{"formula": "Ra4CaU3O12", "sg": "C2/m", "xc": "r2SCAN+U", "calculated band-gap energy [eV]": 1.09}
{"formula": "K2UTe3O12", "sg": "R-3m", "xc": "r2SCAN meta-GGA", "tellurium 5s occupation number per atom": 0.8, "DOS-weighted average of E − E_F over occupied Te 5s states [eV]": -11.20, "tellurium 5p occupation number per atom": 1.2, "DOS-weighted average of E − E_F over occupied Te 5p states [eV]": -7.88, "oxygen 2p occupation number per atom": 4.8, "DOS-weighted average of E − E_F over occupied O 2p states [eV]": -4.67}
{"formula": "RbMnRhCl6", "sg": "P312", "xc": "HSE06 hybrid DFT", "calculated band-gap energy [eV]": 3.24}
{"formula": "La2AgGaTe5", "sg": "Cmc21", "xc": "r2SCAN+rVV10", "dE_g/dP [meV/GPa]": -45.9, "calculated volume deformation potential of the band gap a_V [eV]": 2.18, "calculated logarithmic volume derivative of the minimum direct bandgap [eV]": 1.42, "bulk modulus B [GPa]": 47.5}
{"formula": "EuLu2F8", "sg": "C2/m", "xc": "r2SCAN shifted to the HSE06 gap", "refractive index (589 nm, 28° from c)": 1.59, "principal refractive index at 589 nm (16° from a)": 1.59, "refractive index along the b axis at 589 nm": 1.60}
{"formula": "Ba2Sb", "sg": "I4/mmm", "xc": "r2SCAN+rVV10", "minimum barium–antimony bond distance d_min [Å]": 3.52}
{"formula": "Sc4OsCu2Ga", "sg": "R-3m", "xc": "r2SCAN meta-GGA", "mean Bader charge on scandium atoms [e]": 1.50, "mean Bader charge on osmium atoms [e]": -2.36, "mean Bader charge on copper atoms [e]": -1.06, "mean Bader charge on gallium atoms [e]": -1.52}
{"formula": "BiTiSe2", "sg": "P2/c", "xc": "r2SCAN meta-GGA", "bismuth 6s occupation number per atom": 1.9, "DOS-weighted average of E − E_F over occupied Bi 6s states [eV]": -10.98, "bismuth 6p occupation number per atom": 2.8, "DOS-weighted average of E − E_F over occupied Bi 6p states [eV]": -2.87, "titanium 3d occupation number per atom": 2.8, "DOS-weighted average of E − E_F over occupied Ti 3d states [eV]": -2.81}
{"formula": "C10H24GaN3", "sg": "P-1", "xc": "r2SCAN+rVV10", "C24 [GPa]": 2.4, "C25 [GPa]": 1.1, "C26 [GPa]": -1.4, "C34 [GPa]": 3.5, "C35 [GPa]": 0.1, "C36 [GPa]": 0.2}
{"formula": "Mg3FeCr8O16", "sg": "P1", "xc": "r2SCAN+U", "electron effective mass m_e* at 4° from a [mₑ]": 1.4, "effective mass of electrons (11° from the normal to the a–c plane) [mₑ]": 5.1, "conduction-band effective mass normal to the (001) plane [mₑ]": 12}
{"formula": "monoclinic caesium hydrogen sulfate", "xc": "r2SCAN meta-GGA", "shear modulus μ [GPa]": 7.1, "Young's modulus E [GPa]": 19.0, "Poisson's ratio": 0.33, "calculated density [g/cc]": 3.28, "bulk modulus B [GPa]": 17.6, "A^U": 3.1, "experimental value": "density 3.352 g/cm³ (289 K)"}
{"formula": "Ni2ZnSi", "sg": "P4/mmm", "xc": "r2SCAN meta-GGA", "C11 [GPa]": 243, "C12 [GPa]": 165, "C13 [GPa]": 150, "C33 [GPa]": 214, "C44 [GPa]": 106, "C66 [GPa]": 95.8}
{"formula": "Pd14AuSn", "sg": "Amm2", "xc": "r2SCAN meta-GGA", "N(E_F) including spin-orbit coupling [per eV per atom]": 1.26}
{"formula": "SrPdO3", "sg": "C2221", "xc": "r2SCAN shifted to the HSE06 gap", "calculated energy difference ΔE (absorption onset minus band gap) [eV]": 0.18, "direct absorption onset at α = 10 μm⁻¹ [eV]": 2.87, "direct absorption coefficient at 589 nm [per μm]": 0.00, "ideal solar cell efficiency for a 0.5 μm thick absorber with direct absorption only [%]": 8.9}
{"formula": "Tl2GeAs2S6", "sg": "P-3", "xc": "r2SCAN+rVV10", "electric field gradient (EFG) V_zz at thallium nuclei [×10²¹ V/m²]": -4.62, "thallium electric field gradient (EFG) asymmetry parameter": 0.00, "electric field gradient (EFG) V_zz at germanium nuclei [×10²¹ V/m²]": -0.29, "germanium electric field gradient (EFG) asymmetry parameter": 0.00, "unsigned quadrupole coupling constant (QCC) of Ge [MHz]": 1.38, "highest pure quadrupole resonance frequency of germanium [MHz]": 0.230}
{"formula": "Cs2AmO2Cl4", "sg": "C2/m", "xc": "r2SCAN+rVV10", "hole mass m_h at 28 degrees from [101] [mₑ]": 1.7, "effective mass of holes in the b direction [mₑ]": 3.0, "hole mass m_h at 10 degrees from [10−1] [mₑ]": 4.9}